Computed values

formula & case & functional & remark & reduction of the lattice thermal conductivity at 300 K [%] & added thermal resistivity at 300 K [m K/kW] \\
\hline
bixbyite In$_2$O$_3$ & N$_{O}$ center, N$_{defect}$ = 1e20 cm^-3, charge state -1, free-carrier scattering omitted & r2SCAN + T-matrix and Boltzmann transport & this method missed its lab check on dopants that give free carriers; the defect's scattering is probably a little low & 1.7 & 1.3 \\